First-principles data

| Crystal | Space group | Method | Result |
|---|---|---|---|
| ZnSnBr4 | C2/c | r2SCAN+rVV10 | centroid of the occupied Br 4p PDOS (E_VBM = 0) -2.08 eV |
| Pb2TlCsBr6 | R3, No. 146 | r2SCAN+rVV10 | centroid of the occupied Pb 6s PDOS (E_VBM = 0) -6.91 eV; 6p-projected electron count per Pb site in the occupied bands 1.4; 4p-projected electron count per Br site in the occupied bands 5.5; centroid of the occupied Br 4p PDOS (E_VBM = 0) -2.09 eV |
| ZnCe2BaP4 | Cmcm, No. 63 | r2SCAN+rVV10 | centroid of the occupied Zn 3d PDOS (E_VBM = 0) -6.74 eV; 3p-projected electron count per P site in the occupied bands 4.0; centroid of the occupied P 3p PDOS (E_VBM = 0) -1.47 eV |
| In3TiCl6 | P21/c | r2SCAN+U+rVV10 | centroid of the occupied Cl 3p PDOS (E_VBM = 0) -3.51 eV |
| AgInGa2Br8 | P-3 | r2SCAN+rVV10 | centroid of the occupied Ga 4s PDOS (E_VBM = 0) -7.69 eV; 4p-projected electron count per Ga site in the occupied bands 1.6; 4p-projected electron count per Br site in the occupied bands 5.3; centroid of the occupied Br 4p PDOS (E_VBM = 0) -2.09 eV |
| GaBa3Se4Cl | Pnma, No. 62 | r2SCAN+rVV10 | centroid of the occupied Se 4p PDOS (E_VBM = 0) -1.37 eV; 3p-projected electron count per Cl site in the occupied bands 5.8; centroid of the occupied Cl 3p PDOS (E_VBM = 0) -3.12 eV |
| AgLuSe2 | P-3m1, No. 164 | DFT (r2SCAN) | centroid of the occupied Se 4p PDOS (E_VBM = 0) -2.73 eV |
| GaRbGeSe3 | Cmcm, No. 63 | r2SCAN+rVV10 | centroid of the occupied Ge 4s PDOS (E_VBM = 0) -6.73 eV; 4p-projected electron count per Ge site in the occupied bands 1.8; 4p-projected electron count per Se site in the occupied bands 4.6; centroid of the occupied Se 4p PDOS (E_VBM = 0) -3.06 eV |
| SnAl2Te | I-42d, No. 122 | r2SCAN+rVV10 | centroid of the occupied Te 5s PDOS (E_VBM = 0) -12.04 eV; 5p-projected electron count per Te site in the occupied bands 4.3; centroid of the occupied Te 5p PDOS (E_VBM = 0) -3.61 eV |
| KYMnSe3 | Cmcm | r2SCAN+rVV10 | centroid of the occupied Se 4p PDOS (E_VBM = 0) -2.05 eV |
| ZrK2I4Cl2 | C2/m, No. 12 | r2SCAN+rVV10 | centroid of the occupied Cl 3p PDOS (E_VBM = 0) -2.78 eV |
| InCd2NaTe4 | I-42m, No. 121 | r2SCAN+rVV10 | centroid of the occupied Te 5s PDOS (E_VBM = 0) -10.45 eV; 5p-projected electron count per Te site in the occupied bands 4.9; centroid of the occupied Te 5p PDOS (E_VBM = 0) -1.66 eV |
| LiPaCS | R-3m | DFT (r2SCAN) | centroid of the occupied S 3p PDOS (E_VBM = 0) -3.71 eV |
| paraelectric SbSI | - | r2SCAN+rVV10 | centroid of the occupied I 5p PDOS (E_VBM = 0) -1.57 eV |
| NpMnBa2S6 | C2/m, No. 12 | DFT (r2SCAN) | centroid of the occupied Np 5f PDOS (E_VBM = 0) -1.40 eV; 3p-projected electron count per S site in the occupied bands 4.8; centroid of the occupied S 3p PDOS (E_VBM = 0) -2.29 eV |
| Ca3GaAs3 | Pnma | DFT (r2SCAN) | centroid of the occupied As 4p PDOS (E_VBM = 0) -1.98 eV |